Formula; Symmetry; Method; Remark; Heat of formation [eV per atom]; observed
orthorhombic iridium monosilicide; -; r²SCAN; doubtful: it includes the strain energy of another functional's geometry; -0.73; formation enthalpy = -128 kJ/mol (298 K)
Ge2TiZrO6; P4/mmm; LDA; doubtful: it includes the strain energy of another functional's geometry; -2.34; -